Simulation summary

formula	symmetry	case	theory	strain-induced change in total energy [meV/atom]	⟨σ_∥⟩ (tension positive) [GPa]
GaAlSeS	P3m1	-1% biaxial strain in the (0001) plane	PET-OMAD-S+D3(BJ) (machine-learned potential)	1.706	-1.298